Simulation summary

According to LAK on r2SCAN geometries, a Ga atom (with a share of the trapped electrons; neighbours O at 1.83, 1.88 and 1.93 Å; nearest metal Ga at 2.42 Å; 2.96 Å from the defect) at interstitial H (charge -1; as a hydroxyl; nearest metals Ga at 2.4 Å, Zn at 2.6 Å, In at 2.6 Å, Ga at 3.0 Å and Ga at 3.1 Å) in amorphous InGaZnO$_4$ with a low mass density of 4.75 g cm⁻³ (remark: such values missed their lab check; a learned potential made the glass; metals trap two of the electrons, and in HSE06 such forms are almost never as stable as charge +1; includes a lasting rearrangement of the glass) has a quadrupole coupling C_Q of ⁷¹Ga of 24.6 MHz and a field-gradient asymmetry η of 0.84.